Computed values

When a neutral P-site vacancy (V_P) (next to 1 Al, 2 Ga and 1 In) in Al2Ga2InP5 [Cm] (30-atom cell, from the pure elements) is calculated with HSE06 hybrid DFT (remark: doubtful: it includes the strain energy of another functional's geometry), the E_form is 3.83 eV. We ran GGA-PBEsol on Mg4SSe4Zn [P1] and found that its atomic volume is 24.6 A^3/atom.